According to HSE06, a Si vacancy with added 4 H near the interface of SiO2 on 4H-SiC(11-20) (2.3 Å from interface 1, 4H-SiC side) (remark: one site in one model; shallow levels aren't counted) has an equilibrium defect charge for any Fermi-level position in the band gap of 4H-SiC of 0.00 e. According to rev-vdW-DF2, BH$_3$* dissociating to BH$_2$* + H* on Ru(0001) at 3.1 Me-amd/nm² (1.59 nm² cell, Me-amd: N,N'-dimethylacetamidinate) (remark: not checked against measurements) has a Δ$_r$E for separately adsorbed species of 0.03 eV. At the transition-state theory on r2SCAN+rVV10 level, the reaction O-ZnEt* + H2O → O-Zn(OH)* + C2H6 (co-reactant's ligand exchange; following O-H* + ZnEt2 → O-ZnEt* + C2H6; the grafted Zn is bonded to one O and one OH of the surface) on monoclinic HfO$_2$($\bar{1}$11) ALD starting surface with 2.3 terminal hydroxyls and 2.3 bridging hydroxyls (OH) per nm² (surface supercell of 1.31 nm²) (remark: this method missed its lab check on barriers; a higher saddle may lie on the way) shows a log10 of the number of barrier crossings per second per free site from the gas at 1 Torr, 400 °C of 4.9, a log10 of the surface reaction rate constant in s⁻¹, starting from the adsorbed state, at 100 °C of 0.7, a log10 of the surface reaction rate constant in s⁻¹, starting from the adsorbed state, at 200 °C of 3.4, a log10 of the surface reaction rate constant in s⁻¹, starting from the adsorbed state, at 300 °C of 5.1 and a log10 of the surface reaction rate constant in s⁻¹, starting from the adsorbed state, at 400 °C of 6.3. At the r2SCAN level, an O atom (bonded to 1 In, 1 Ga and 1 Zn; 2.78 Å from the defect) at an O vacancy holding one H (charge -1; as H on metal; the missing O was bonded to 1 In, 1 Ga and 2 Zn; nearest metals Ga at 1.5 Å, Zn at 1.9 Å, In at 2.0 Å, Zn at 2.7 Å and Zn at 2.8 Å) in amorphous In-Ga-Zn oxide (In:Ga:Zn = 5:1:6) (remark: such values missed their lab check; a learned potential made the glass; it may ionize in a larger cell; metals trap two of the electrons, and in HSE06 such forms are almost never as stable as charge +1) shows an oxygen-17 quadrupolar coupling C_Q of 3.92 MHz and a quadrupolar asymmetry parameter η$_Q$ of 0.58. According to r2SCAN+rVV10//rev-vdW-DF2, Ir(C$_2$H$_4$)$_2$(acac) on Ir(111) with 7.4 Si atoms nm⁻² preadsorbed (1.61 nm² cell, acac: acetylacetonate) (remark: the same calculation in rev-vdW-DF2 missed its lab check on clean surfaces) has a binding energy to the surface (negative if bound) of -3.87 eV. At the harmonic transition-state theory on r2SCAN+rVV10//rev-vdW-DF2 level, AlH$_2$I* → AlHI* + H* on D0₂₃-ZrAl$_3$(110), Al-terminated (remark: the same calculation in rev-vdW-DF2 missed its lab check on barriers) shows a log10(k$_1$/s⁻¹), forward step, T = 200 °C of 9.3, a log10(k$_1$/s⁻¹), forward step, T = 300 °C of 10.0, a log10(k$_1$/s⁻¹), forward step, T = 400 °C of 10.6, a log10 of the reverse rate constant in s⁻¹ at 300 °C, per site at unit coverages of 11.6 and a base-10 logarithm of the reactive sticking coefficient at 300 °C of 0.0. At the HSE06 level, Ag on Hf's site in HfZrO4 (Pc) (net spin 2 μB at charge +1 and 1 μB at charge 0, in a metastable form at charge 0) (remark: the same atoms are lower as another defect; such values missed their lab check) shows an effective phonon energy ħΩ in charge state +1, along the +1/0 configuration coordinate of 28 meV, a relaxation energy in charge state 0, from the equilibrium geometry of charge state +1 of 1.22 eV, a Huang-Rhys parameter for charge state 0, from the relaxed geometry of charge state +1 of 33, an effective phonon energy ħΩ in charge state 0, along the +1/0 configuration coordinate of 32 meV and a PL FWHM (0 K, electron capture, initial charge +1) of 0.54 eV. According to ωB97X-D3(BJ), the reaction of BBr(OCH$_3$)$_2$ with CH$_3$OH to form B(OCH$_3$)$_3$ and HBr in the gas phase has a B-O distance (new bond, first product) of 1.37 Å, a MBO of the newly formed B–O bond in product 1 of 1.31, a B Hirshfeld charge (first product) of 0.30 e, a r(H–Br) for the bond formed in the second product of 1.42 Å and a MBO(H–Br) for the new bond in the second product of 0.99. According to PBEsol on rescaled r2SCAN geometries, a carbon interstitial defect in hexagonal NbN (P$\bar{6}$m2, No. 187) (minimum-energy C_N kick-out configuration, C adjacent to 1 N, N host atoms displaced from lattice sites, C delivered from CH$_4$ with release of H$_2$) (remark: not checked against measurements) has a dissolution energy neglecting zero-point vibrations of 6.37 eV and an impurity solution energy after r2SCAN zero-point correction of 5.86 eV. According to DD-r2SCAN, substitutional gold on the silicon site in zinc-blende SiGe (F$\bar{4}$3m, No. 216) (alloy with ordered site occupancy, spin-only moment 2 μ_B at charge state +1, 1 μ_B at charge state 0) (remark: the spin is unsure; a lower electronic state was found; from an extrapolated curve; such barriers missed their lab check, and real ones can be far lower) has an E$_b$,n (classical, CC diagram, q = +1 before capture) of 1.52 eV and a classical hole capture barrier at charge 0 from the configuration coordinate diagram of 0.02 eV. At the RPBE//rev-vdW-DF2 level, the reaction Si2H6* → SiH3SiH2* + H* on Si-terminated tetragonal MoSi2(112) precovered with 5.6 I per nm² (1.24 nm² cell) (remark: not checked against measurements; the surface itself rearranges; the layer rearranges into a higher form than its reference, and a lower one may exist; the search may have missed a lower arrangement of the layer) shows a Δ$_r$E for separately adsorbed species of 0.70 eV. According to RPBE//rev-vdW-DF2, the conversion of cyclo[C(CH$_3$)N(CH$_3$)SiN(CH$_3$)]* into SiN(C(CH$_3$)(NCH$_3$))(CH$_3$)* on cobalt(0001) has a forward barrier E$_a$,fwd, referenced to the adsorbed reactant of 0.38 eV. According to r2SCAN+rVV10//rev-vdW-DF2, Al(C2H5)2(acac) adsorbed on Al/Cu-terminated η2-CuAl(001) (axes b < c < a) (acac: acetylacetonate) (remark: the same calculation in rev-vdW-DF2 missed its lab check on binding energies) has a free energy of adsorption with harmonic vibrational contributions at 200 °C and 10 Pa of -0.82 eV, a free energy of adsorption with harmonic vibrational contributions at 300 °C and 10 Pa of -0.48 eV and a free energy of adsorption with harmonic vibrational contributions at 400 °C and 10 Pa of -0.14 eV. At the r2SCAN molecular dynamics level, the recoil ejection of Cl from the surface of Cl/Mo(110) at a coverage of 1.2 atoms/nm² (one trajectory with 4.639 eV imparted along the outward normal to the topmost atom, Cl, held to the surface by 3 Cl-Mo bonds, 0.84 nm² surface cell at 0 K) shows an out-of-plane kinetic energy of the chlorine atom at 10.36 fs of 4.01 eV, an out-of-plane kinetic energy of the chlorine atom at 22.64 fs of 2.95 eV, an out-of-plane kinetic energy of the chlorine atom at 37.2 fs of 2.03 eV, an out-of-plane kinetic energy of the chlorine atom at 51.69 fs of 1.45 eV, an out-of-plane kinetic energy of the chlorine atom at 72.54 fs of 1.00 eV and an out-of-plane kinetic energy of the chlorine atom at 97.24 fs of 0.74 eV. At the HSE06-D3(BJ)//r2SCAN+rVV10 level, the reaction Al-O-H* + AlMe3 → Al-O-AlMe2* + CH4 (next cycle's ligand exchange; following O-H* + AlMe3 → O-AlMe2* + CH4 and then O-AlMe2* + H2O → O-AlMe(OH)* + CH4 and then O-AlMe(OH)* + H2O → O-Al(OH)2* + CH4; the grafted Al is bonded to one O and one OH of the surface) on α-cristobalite SiO2(101) with 4.9 single silanols per nm² (1.63 nm² cell) (remark: r2SCAN+rVV10 missed its lab check on barriers; a barrierless path may exist; the reference surface relaxed to a lower form; the starting fragment isn't quite the equation's) shows an energy barrier relative to the adsorbed reactants of 0.46 eV, a barrier height measured from the separated reactants of -1.11 eV and a reverse barrier from the adsorbed products of 0.58 eV. According to transition-state theory on rev-vdW-DF2//r2SCAN+rVV10, the reaction O-H* + O-Zn(OH)* → (O)2Zn* + H2O (condensation; following O-H* + ZnMe2 → O-ZnMe* + CH4 and then O-ZnMe* + H2O → O-Zn(OH)* + CH4; the grafted Zn is bonded to one O and two OH of the surface) on hydroxylated α-Al$_2$O$_3$(0001) surface with 15.3 nm⁻² of bridging OH (simulation cell of area 1.37 nm²) (remark: not checked against measurements; the products lie above the transition state) has a lg(k/s⁻¹) for passage through the transition state at 100 °C of -0.3, a lg(k/s⁻¹) for passage through the transition state at 200 °C of 2.2, a lg(k/s⁻¹) for passage through the transition state at 300 °C of 3.8 and a lg(k/s⁻¹) for passage through the transition state at 400 °C of 5.0. At the r2SCAN+rVV10 level, single V atom on freestanding 1H-WSe$_2$ monolayer with two adjacent Se column vacancies (four Se atoms missing) (adsorption site, 77-atom periodic sheet) shows a HOMO energy relative to the vacuum level on the atom's side of -4.88 eV and a LUMO energy referenced to vacuum at the atom-bearing face of -4.32 eV. At the rev-vdW-DF2 level, the band of the O-C stretch of CH3 bonded to O (one mode per cell) at the reacting site before the step OMe* + H* → MeOH (earlier: MeOH dissociates at a bond to H) on bare rhodium (111) substrate (simulation cell of 1.0 nm²) (remark: not checked against measurements) shows a surface-normal component of the infrared intensity per cell of 52 km/mol. According to PBEsol, the band of the O-H stretch of OH bonded to three Mg (9 modes per cell) at the reacting site before the step O-H* + Hf(NMe2)4 → O-Hf(NMe2)3* + HNMe2 on MgO(111) covered with bridging OH at 13.1 per square nanometre (simulation cell of 0.9 nm²) (remark: such values missed their lab check in r2SCAN+rVV10) has a harmonic band position averaged over modes with intensities as weights of 3823 cm-1. According to B3LYP-D4/C-PCM, HF$_2$⁻-mediated Sn–O bond scission in the SnO$_2$ model cluster Sn(OH)$_3$-OSn(OH)$_3$ in water (plus 6 explicit H2O, etchant conc. 1 M, route beginning with attachment of the incoming group to the metal) (remark: this method missed its lab check; the metal has fewer neighbors than in many solids, so may react far more easily than its film; the metal may hold too few waters; ωB97M-V's barriers on metals are below measured ones; forms with a further bridge, which can be much lower, were left out) has a free energy rise between the two structures that determine the ωB97M-V barrier (25 °C) of 55.0 kJ mol⁻¹. According to ωB97X-D3(BJ), the reactant complex (RC) for the ligand-exchange reaction Nb(CH$_3$)$_2$Cl$_3$ + Al(CH$_3$)$_3$ → Nb(CH$_3$)$_3$Cl$_2$ + Al(CH$_3$)$_2$Cl in the gas phase (in the singlet electronic state) has a scissile Nb–Cl bond distance of 2.38 Å, a Mayer bond order (MBO) of the Nb–Cl bond cleaved during the reaction of 0.93, a scissile Al–C bond distance of 1.97 Å, a Mayer bond order (MBO) of the Al–C bond cleaved during the reaction of 1.04, a niobium–carbon distance for the bond that the reaction forms of 4.27 Å and a Nb-C Mayer bond order (bond formed by the reaction) of 0.00. According to ωB97M-V/SMD//B3LYP-D4, low-k OSG hydrolysis in water with NH$_3$ assisting (cluster Si(OH)$_2$F-CH$_3$, Si-C bond broken) (with 3 extra explicit water molecules and 1 M etchant, via an associative route) (remark: this method missed its lab check) has a Gibbs free energy barrier at 25 °C (largest rise from the reactants or any preceding minimum) of 153.8 kJ mol⁻¹, a base-10 logarithm of the per-bond Eyring rate in s⁻¹ at 25 °C and an etchant concentration of 1 mol L⁻¹ of -14.1 and a log_10 of the second-order transition-state theory rate constant per bond in M⁻¹ s⁻¹ (25 °C, dilute limit) of -14.1. According to HSE06, a pair made of substitutional lanthanum on the zirconium site and substitutional lanthanum on the zirconium site in zircon (ZrSiO$_4$) (charge +2, spin 2, about C2 symmetry, nucleus: Zr with 8 O at 2.05 to 2.30 Å, 2.11 Å from the atom with the most spin, mean of 2 alike) (remark: the defect's images may have set the spin's place; the isotropic part is numerically unsure by about 3 MHz; the isotropic part lacks core polarization) has a smallest-magnitude principal value of the ⁹¹Zr hyperfine tensor of 3.16 MHz, a zirconium-91 principal hyperfine coupling (intermediate in magnitude) of 3.36 MHz and an A(⁹¹Zr) principal value (largest in magnitude) of 3.65 MHz. At the HSE06-D3(BJ)//r2SCAN+rVV10 with a ωB97M-V cluster correction level, the reaction Si-H* + Ti(NMe2)4 → Si-NMe2* + TiH(NMe2)3 (ligand's swap with surface hydrogen) on Si(100)-(2×1), with one H on each dimer atom (1.18 nm² cell) (remark: not checked against measurements) shows an energy barrier relative to the adsorbed reactants of 0.97 eV, a barrier height measured from the separated reactants of 0.24 eV, a reverse barrier from the adsorbed products of 0.64 eV and a largest energy rise from any state to any later state along the reaction coordinate, including product desorption of 1.05 eV.